| Formula | Symmetry | Case | Functional | Remark | N(E) within ~0.4 eV of E_F [states/eV per atom] |
|---|---|---|---|---|---|
| ordered Al₀.₅Ga₀.₅ | #38 | Al-site Cd (next to 8 Al and 2 Ga), 1 out of 15 | PBEsol | - | 0.375 |
| 1T-HfTe2 | P-3m1 | Sb substituting for Hf, 1 in 9 | LDA | doubtful | 0.270 |
| Nb₃B₄ | #12 | B-site C (3-fold site), 1 out of 20 | HSE06 | - | 0.262 |
| Sc₃Se | #62 | - | rev-vdW-DF2 | - | 1.091 |